Calculated properties

Task: estimate the DD-r²SCAN result for F on O's site next to Hf on Al's site in θ-Al2O3 (C2/m) (in its lowest form at each charge) (remark: not checked against measurements).
Answer: (0/−) acceptor level above the valence band 6.53 eV, linear pressure coefficient of ε(0/-1) − E_VBM 12 meV/GPa and pressure derivative of the (0/-1) level depth below the conduction-band minimum 33 meV/GPa

Task: estimate the r²SCAN result for interstitial sulfur in Si2 Ta1 (P6222, #180) (another low-energy configuration, S with 4 Si and 3 Ta neighbors and 0.83 Å from the closest Si site of the perfect crystal, host Si pushed off-site) (remark: not checked against measurements).
Answer: site energy relative to the r2SCAN minimum, S surrounded by 3 Si and 4 Ta with displaced host Si, ZPE-uncorrected 0.15 eV

Q: What does rev-vdW-DF2 give for the reaction Ir(C2H4)2(acac)* → Ir(C2H4)(acac)* + C2H4* on Ir(211) precovered with 1.6 acac per nm² (1.82 nm² cell, acac: acetylacetonate) (remark: the layer has a lower arrangement that the search missed; the barrier may be too high, as the path starts above the reactants' lowest state; the layer rearranges into a higher form than its reference, and a lower one may exist; the search may have missed a lower arrangement of the layer; DFT didn't follow the whole path)?
A: The d(Ir–C) at the transition state for the bond being cleaved is 2.14 Å, the absolute value of the transition-state imaginary frequency, frozen slab is 225 cm^-1, the net Bader charge of the adsorbate at the transition state is 0.10 e and the ZPE correction to the forward barrier is -0.08 eV.

Task: estimate the ωB97M-V/SMD//B3LYP-D4 result for the first intermediate in the aqueous cleavage of the Si-N bond of Si(NH2)2F-N(SiH3)2 (a cluster model of silicon nitride) by H2PO4⁻ (3 further explicit waters, etchant at 1 mol/L, associative path; at this point: adduct).
Answer: bond order (Wiberg) of the Si–N linkage to the departing fragment 0.73, partial charge on the central Si from IAO population analysis 1.81 e, IAO atomic charge on the departing N atom -1.32 e and Si–O Wiberg index for the newly created bond 0.51

Q: What does HISS give for Ca on Hf's site next to a vacancy of O in monoclinic HfO2 (P21/c) (on the O site with 3 Hf neighbours at a mean 2.08 Å, net spin 0 μB at charge +2 and 1 μB at charge +1, in a metastable form at charge +2) (remark: may be a broken-symmetry spin state; one charge is never the lowest (negative U))?
A: The generalized coordinate change ΔQ, charge states +2/+1 is 3.62 amu^½ Å and the maximum atomic displacement between charge states +2 and +1 is 0.16 Å.

Task: estimate the RPBE-D3//r²SCAN+rVV10 result for SiH2(NEt2)2 adsorbed on bare GaN(10-10) (undissociated, 0.55 molecules/nm²) (remark: not checked against measurements; partly dissociated, with a bond stretched by over 18%).
Answer: E_ad (negative values indicate attraction to the surface) -3.36 eV

Q: What does a mean-field microkinetic model on r²SCAN+rVV10//rev-vdW-DF2 (worse than guessing on published processes) give for thermal ALD of RuAl on Al-terminated RuAl(100) from Ru(CO)5, then Al(CH3)3 (doses: 10 Pa for 2 s then 100 Pa for 10 s, with 5 s purges) (remark: this model missed its lab check; growth from the precursor alone may be false; the model has no sink for the precursor's carbon, so any that stays limits growth; the cycles deposit an excess of the co-reactant's metal, with solid C favoured; the co-reactant alone keeps depositing its own metal)?
A: The net Al loading per cycle at T = 400 °C is 10 atoms/nm² and the net Ru loading per cycle at T = 400 °C is 0.0051 atoms/nm².

Task: estimate the ωB97M-V/SMD//B3LYP-D4 with no outer waters result for the aqueous species Co(C2H7O7P2)(H2O)4²⁺ (octahedral, singlet, ligand bound by 2 phosphoryl O, protonated at alcohol O and phosphoryl O ×3; ligand, in any protonation state: 1-hydroxyethane-1,1-diphosphonate).
Answer: Co partial atomic charge (IAO) 1.51 e, q(1-hydroxyethane-1,1-diphosphonate), IAO -0.34 e, average intrinsic atomic orbital (IAO) charge per coordinated water molecule 0.21 e and max q_IAO(H) 0.460 e